SnGeSeTe in Pmc21 by SCAN+rVV10 → cell volume per atom 27.9 Å³/atom
zinc tin telluride Zn3SnTe4 in I-42m by HSE06 → cell volume per atom 32.9 Å³/atom
MgBePH in P3m1 by TASK → hole conductivity effective mass (directional harmonic mean) 0.541 m_0
magnesium zirconium nitride MgZrN2 in R-3m, at 15 GPa by r2SCAN (remark: without LO-TO splitting) → ω_max(Γ) 689 cm^-1
intermetallic BaAg2Sn2 in I4/mmm by HSE06 → wavenumber of the lowest-lying optical phonon at the Brillouin zone centre (negative if imaginary) 26.18 cm^-1
VRh in P2/m by PBEsol → electronic density of states near the Fermi level (within about 0.2 eV) 0.735 states/eV per atom
intermetallic Mg4LaZn in P4/mmm by HSE06 (remark: without LO-TO splitting) → ω_max(Γ) 242 cm^-1
Cs2MoOBr5 in I4mm, under biaxial strain of -1.5% in the (001) plane by N12-SX → total magnetic moment per atom 0.11 Bohr magnetons per atom
lithium magnesium phosphide LiMgP in P63mc by LAK → effective mass of electrons 0.52 m_0
intermetallic VNb in Fd-3m, lattice fixed to that of TaNb by LDA (remark: doubtful) → total magnetic moment per atom 0.00 Bohr magnetons per atom
mercury hafnium titanium nitride Hg3HfTi2N6 in C2/m by WC (remark: doubtful: it includes the strain energy of another functional's geometry) → formation energy from the elements -0.56 eV/atom
Ir2SOCl2 in Pm by vdW-DF-C09 (remark: doubtful: the cell and its end members may not have kept one structure) → mixing energy relative to IrSCl and IrOCl in the P3m1 structure 11.15 meV/atom
Cu2OSe in I-42d by optB88-vdW → electronic density of states near the Fermi level (within about 0.2 eV) 0.896 states/eV per atom
intermetallic BaNi3Li2 in P6/mmm by PBEsol → electronic density of states near the Fermi level (within about 0.2 eV) 0.461 states/eV per atom, G_VRH 25.79 GPa, E_VRH 68.25 GPa, C11 112.5 GPa, C12 51.30 GPa, C13 34.34 GPa
HfTiIr2Cu2Ga2 in P-4m2 by SG4 → formation energy from the elements -0.54 eV/atom
Al6MoWCo4 in I4/mmm by PBEsol+SOC → total magnetic moment per atom 0.01 Bohr magnetons per atom